{"formula": "Ca2Au3InAl4", "sg": "P-4m2", "xc": "rVV10", "density of electronic states g(E) within roughly 0.4 eV on either side of the Fermi level [states/eV per atom]": 0.405}
{"formula": "GeTe", "case": "two-dimensional (2D) nanosheet", "xc": "HSE06", "ionization potential [eV]": 5.11}